First-principles data

Task: estimate the HSE06 result for YPdAuAg in I-4m2.
Answer: N(E) within ~0.2 eV of E_F 0.405 states/eV per atom and average Fermi velocity 5.709 10⁵ m/s

Task: estimate the HSE06 result for bismuth oxyselenide (Bi2O2Se) in I4/mmm (+1.5% [001]/[110] shear strain) (remark: without LO-TO splitting).
Answer: highest optical phonon frequency at Γ 439 cm^-1

Task: estimate the HSE12s result for Ti2TaGe3 in Pmmm.
Answer: N(E) within ~0.2 eV of E_F 0.581 states/eV per atom

Q: What does r²SCAN give for Ag5ScF8 in C2/m?
A: The electron effective mass is 0.55 m_e.